{"formula": "aqueous species TeO(HO2)(OH)2⁻", "case": "seesaw, singlet, ligand bound by 1 O, protonated at O; ligand, in any protonation state: peroxide", "xc": "ωB97M-V/SMD//B3LYP-D4 with 12 explicit outer waters", "combined IAO charge of all outer-sphere H2O molecules [e]": -0.44}